formula  space group  case  method  remark  result
monoclinic CsRb$_{3}$Cu$_{2}$P$_{2}$  Pm, no. 6  K-on-Cs substitution, substituted fraction x = 1/4  GGA-PBEsol  -  substitutional energy -0.01 eV
Hf2VC3  P-3m1  -  HSE  -  theoretical bandgap 0.00 eV
tetragonal Zr$_{2}$PtNi$_{3}$Si$_{4}$  P$\bar{4}$m2, no. 115  neutral Si-on-Pt antisite defect, 40 atoms per supercell, pure elements as reference  GGA-PBEsol  -  ΔE$_{f}$ 1.57 eV
monoclinic Ba$_{2}$CoSi$_{2}$O$_{7}$  -  N-on-O substitution (site 2 of 4), substituted fraction x = 1/28  r2SCAN+rVV10  -  total spin magnetic moment of the cell 13 Bohr magnetons; highest spin moment of any atom 2.738 Bohr magnetons
tetragonal ScZrP$_{2}$  P4/mmm, no. 123  B-on-P substitution (next to 2 Sc and 4 Zr), substituted fraction x = 1/16  HSE  doubtful: it includes the strain energy of another functional's geometry  substitutional energy 1.91 eV
tetragonal Y$_{2}$CoNiB$_{2}$N$_{2}$  P$\bar{4}$m2, no. 115  neutral vacant Y site, 32-site supercell  PBEsol+DMFT  -  largest local d moment surviving at long times in the paramagnet 0.069 Bohr magnetons; maximum equal-time d-shell moment 1.424 Bohr magnetons
tetragonal Ba$_{8}$Ca (110)  I4/mmm, no. 139  film thickness 9.0 Å  HSE  -  theoretical bandgap 0.00 eV
Nb13Au3  Amm2  -  r²SCAN  -  density of states within about 0.4 eV of the Fermi energy 0.814 states/eV per atom
tetragonal TaW$_{4}$Mo$_{4}$  I4/mmm, no. 139  -  HSE  doubtful: it includes the strain energy of another functional's geometry  E$_{form}$ -0.08 eV/atom
rhombohedral ZnSb$_{2}$Te  R3m, no. 160  -  r2SCAN50  doubtful  theoretical maximum bandgap in the neighbourhood of the Fermi energy 1.774 eV; theoretical energy gap between occupied and unoccupied states 1.774 eV
hexagonal TiCoGe (10$\bar{1}$0)  P6$_{3}$mc, no. 186  film thickness 6.9 Å  PET-OMat-S (machine-learned potential)  -  surface formation energy 2.14 J/m2
orthorhombic In$_{7}$P$_{4}$As$_{2}$Sb  Imm2, no. 44  Cd-on-In substitution (site 6 of 7), substituted fraction x = 1/14  r²SCAN  -  length of lattice vector a 4.263 Å; b 4.245 Å; lattice parameter c 42.87 Å; average distance from the impurity site to the 4 nearest atoms 2.582 Å; relative change in mean atomic volume -0.192 %
Pb4SnSTe4  Cm  -  vdW-DF3-opt2  doubtful: it includes the strain energy of another functional's geometry  E$_{form}$ -0.42 eV/atom
rhombohedral V$_{4}$W (11$\bar{2}$0)  R$\bar{3}$m, no. 166  film thickness 8.5 Å  r2SCAN+SOC  -  theoretical bandgap 0.00 eV
Fe2IrRh6  C2/m  (001) surface, 12.9 Å film  GGA-PBEsol  -  work function Φ 5.11 eV
Ga4NP2As  Pmm2  neutral P-on-N antisite, 32-atom cell  revM11  -  theoretical maximum bandgap in the neighbourhood of the Fermi energy 5.542 eV; theoretical energy gap between occupied and unoccupied states 5.542 eV